HSE06@PBE run on WZnBa2O6 [Fm-3m], 4 GPa finished: calculated smallest direct gap = 4.990 eV
DFT (PBE) run on Al3PAs2 [I-4m2] finished: calculated smallest direct gap = 1.845 eV
DFT-LDA run on wurtzite ZnS [P6_3mc], (0001) biaxial strain, ε = +1% finished: calculated smallest direct gap = 2.181 eV; vs expt.: unstrained ZnS (2H, P63mc): band gap 3.91 eV (2 K, gap at Gamma)
PBEsol0 run on zinc-blende InSb [F-43m], at 8 GPa finished: calculated smallest direct gap = 1.672 eV; vs expt.: InSb (zincblende, F-43m) at ambient pressure: band gap 0.18 eV (298 K)
r2SCAN meta-GGA run on Mg2ZnN2 [P-3m1] finished: calculated smallest direct gap = 1.369 eV
PBE0@PBE run on antifluorite Li2S, [111] axis strained uniaxially by -1% finished: calculated smallest direct gap = 6.092 eV
LAK run on MgAl2O4 spinel [Fd-3m], -2% uniaxial strain along [001] finished: calculated smallest direct gap = 6.438 eV
GW (G0W0 from PBE) run on AlYN2 [P3m1], (0001)-plane biaxial strain: +3%, cell clamped out of plane finished: calculated smallest direct gap = 2.843 eV